- Bi2OS2 [Cmc21], T = 300 K: r2SCAN meta-GGA κL,a 2.0 W/m-K, lattice thermal conductivity κl in the b direction 0.89 W/m-K, κL,c 0.93 W/m-K
- barium indium phosphide (Ba3In2P4) [C2/c], T = 600 K: r²SCAN+rVV10 κL,a 0.88 W/m-K, lattice thermal conductivity κl in the b direction 0.88 W/m-K, κL,c 0.76 W/m-K
- CaFe2Si4O12 [C2], T = 300 K: r²SCAN+U κL,a 5.0 W/m-K, lattice thermal conductivity κl in the b direction 4.7 W/m-K, κL,c 6.7 W/m-K
- KScS2 [R-3m], at 300 K: r2SCAN meta-GGA κL,a 7.1 W/m-K, lattice thermal conductivity κl in the b direction 7.1 W/m-K, κL,c 4.2 W/m-K
- MgPt(BO3)2 [R-3], T = 600 K: r2SCAN meta-GGA lattice heat conductivity 12 W/m-K, κ_lat without phonon-isotope scattering 12 W/m-K, lattice contribution to the thermal conductivity with 100 nm grains 8.0 W/m-K, thermal diffusivity α (lattice only) 3.2 mm²/s, constant-volume heat capacity 3.75 MJ/(m³ K), specific-heat-weighted anharmonic phonon linewidth in percent of frequency 1.3
- CoMn2Ti2S8 [C2/m], at 300 K: r2SCAN meta-GGA (remark: metallic, and in good metals electrons carry most of the heat; the lattice part leaves out scattering by electrons, so may be too high) lattice heat conductivity 2.6 W/m-K, κ_lat without phonon-isotope scattering 2.6 W/m-K, lattice contribution to the thermal conductivity with 100 nm grains 2.1 W/m-K, thermal diffusivity α (lattice only) 1.2 mm²/s, constant-volume heat capacity 2.13 MJ/(m³ K), specific-heat-weighted anharmonic phonon linewidth in percent of frequency 3.4
- CsEuAsS3 [P21/c], at 300 K: r²SCAN+rVV10 κL,a 0.38 W/m-K, lattice thermal conductivity κl in the b direction 0.42 W/m-K, κL,c 0.39 W/m-K
- Ba2ZnAs2 [Ibam], at 600 K: r²SCAN+rVV10 κL,a 0.82 W/m-K, lattice thermal conductivity κl in the b direction 0.70 W/m-K, κL,c 1.1 W/m-K